According to rMGGAC, a 2D form of rhombohedral In2S2Se [R-3m] (thickness 1 layer) (remark: doubtful: the run may have ended in a false, metastable or unconverged electronic or spin state) has a conduction band minimum below the vacuum level of 6.0 eV.

According to HISS, a (100)-oriented monoclinic MgO6Zn5 surface [C2/m] (19.1 Å thick film) has a conduction band minimum below the vacuum level of 2.6 eV.

At the DFT-PBEsol level, a 2D form of GeInS3 shows a conduction band minimum below the vacuum level of 4.6 eV.

According to DFT-PBEsol, a (100) film of Ba2OHI (about 12 Å thick (on the ordered crystal's own axes)) has a conduction band minimum below the vacuum level of 1.4 eV.